Calculated properties

InAlTe3 (space group R3m), sheet, 2 layers
functional: optB86b-vdW
N(E) within ~0.2 eV of EF: 0.384 states/eV per atom

tetragonal AgSr2 (space group I4/mcm), (101) slab, 13.2 Å film
functional: r²SCAN
specific surface energy: 0.45 J/m2

cubic Cu7Ir (space group Fm-3m), C_i^0, 32-atom cell, Cu-rich
functional: r2SCAN+SOC
remark: doubtful: it includes the strain energy of another functional's geometry
E_form: 1.55 eV

monoclinic SnCd3K2P4 (space group Cm), (010) slab, 8.6 Å film
functional: HSE
conduction band minimum below the vacuum level: 3.38 eV

monoclinic Ni2Co7Hf3 (space group C2/m)
functional: r²SCAN
unit-cell parameter a: 8.171 Å
lattice parameter b: 4.718 Å
lattice constant c: 8.569 Å

tetragonal GaZn4Ba5 (space group P4/mmm), (110) slab, 5.6 Å film
functional: GGA-PBEsol
work function Φ: 2.39 eV

triclinic Ta4PtSnTe12 (space group P-1)
functional: r2SCAN+D3(BJ)
volumetric mass density: 8.455 g/cm³
average distance from each atom to its closest neighbor: 2.748 Å
unit-cell parameter a: 7.496 Å
lattice parameter b: 8.808 Å
lattice constant c: 8.941 Å
average distance d_avg from Pt to the 6 nearest atoms: 2.703 Å

SrCaGe (space group P4/nmm), (100) surface, 12.2 Å film
functional: GGA-PBEsol
specific surface energy: 0.69 J/m2

KCdBiCl6 (space group P312)
functional: HSE12s
remark: doubtful
direction-averaged hole mass mh (harmonic mean): 5.362 m0

monoclinic CuLaS2 (space group P21/c), Te_S (3-fold site), 1 in 16
functional: r²SCAN
substitution energy: 1.15 eV

ZrMgSb, (100) thin film, about 11 Å thick (on the ordered crystal's own axes), with Zn for the outermost Mg
functional: HSE
work function Φ: 3.95 eV

ZnZrSc2, (110) thin film, about 9 Å thick (on the ordered crystal's own axes), with Al for the outermost Sc
functional: GGA-PBEsol
average distance from each atom to its closest neighbor: 2.823 Å
thickness d from the bottommost to the topmost atom: 6.888 Å
separation between a replacement atom and the closest atom in the rest of the thin film: 2.740 Å

orthorhombic Ni2Pd4Ge2Si (space group Amm2)
functional: r²SCAN
unit-cell parameter a: 3.517 Å
lattice parameter b: 10.88 Å
lattice constant c: 6.409 Å
volumetric mass density: 9.703 g/cm³
average distance from each atom to its closest neighbor: 2.411 Å
shortest interatomic distance: 2.339 Å

Ti2IrSi2 (space group C2/m), Mn substituting for Ir, 1 in 6
functional: r²SCAN
substitution energy: 1.40 eV

tetragonal GaRh2CaSi (space group P4/nmm), (100) slab, 8.2 Å film
functional: MACE-MPA-0 (machine-learned potential)
specific surface energy: 1.17 J/m2

K4Na2AsBi (space group P-6m2), Se substituting for Bi, 1 in 4
functional: r2SCAN0
remark: doubtful
net spin magnetic moment per cell: 1 μB

orthorhombic CuPt2Fe (space group Pmmm), Mn_Fe, 1 in 8
functional: GGA-PBEsol
N(E) within ~0.4 eV of EF: 0.733 states/eV per atom
spin polarisation of the electronic states near the Fermi level: 7.18 %
net spin magnetic moment per cell: 0.336 μB
largest atomic spin magnetic moment: 3.712 μB

orthorhombic MoW2Ta (space group Immm), (010) slab, 8.9 Å film
functional: HSE
remark: doubtful: it includes the strain energy of another functional's geometry
specific surface energy: 3.46 J/m2

hexagonal Pb3Ca2As3O12Br (space group P63/m)
functional: GGA-PBEsol
V/N: 15.5 Å^3/atom

tetragonal Zn2Cu4Y (space group I4/mmm)
functional: HSE
calculated energy gap: 0.00 eV

RbScTe2 (space group P63/mmc), neutral Rb interstitial, 32-atom cell, from the pure elements
functional: MACE-MPA-0 (machine-learned potential)
E_form: 1.57 eV

rhombohedral AgPd2Y4 (space group R-3m), (10-11) slab, 4.2 Å film
functional: HSE
work function Φ: 2.50 eV

monoclinic Al2In6P5Sb3 (space group Pm), Ga_In (site 5 of 6), 1 in 12
functional: optPBE-vdW
calculated HOMO-LUMO gap: 0.000 eV

rhombohedral Ti3HfC2N2 (space group R-3m), S_N, 1 in 8
functional: r2SCAN+SOC
N(E) within ~0.4 eV of EF: 0.314 states/eV per atom

NbNi14Zn (space group P4/mmm), neutral Zn-on-Ni antisite (site 3 of 5), 32-atom cell
functional: GGA-PBEsol
N(E) within ~0.4 eV of EF: 1.303 states/eV per atom
spin polarisation of the electronic states near the Fermi level: -35.32 %
net spin magnetic moment per cell: 8.544 μB
largest atomic spin magnetic moment: 0.668 μB

monoclinic IrCs3F6 (space group C2/m)
functional: SevenNet-l3i5 (machine-learned potential)
lowest zone-center optical phonon frequency (negative if imaginary): 23.75 cm-1

rhombohedral Al4CdAs4Se (space group R3m), (11-20) slab, 4.0 Å film
functional: r²SCAN
ionization potential (IP): 5.91 eV

trigonal Sn4AuPd6Cu (space group P-3m1), Ag_Au, 1 in 4
functional: r²SCAN
N(E) within ~0.4 eV of EF: 0.334 states/eV per atom

orthorhombic CrVGe2O8 (space group Imm2)
functional: r²SCAN
E_form: -2.09 eV per atom

Pd2SnSe3 (space group P-3), neutral Se vacancy, 36-atom cell
functional: r²SCAN
average outward relaxation of the first-neighbor shell around the defect: -0.097 Å
maximum host-atom displacement: 0.385 Å

hexagonal Ga3Ba (space group P63/mmc), (10-11) slab, 10.9 Å film
functional: HSE
N(E) within ~0.2 eV of EF: 0.374 states/eV per atom

monoclinic Ru5Nb3Ta2 (space group P2/m), Ti_Ta, 1 in 6
functional: r²SCAN
substitution energy: -0.56 eV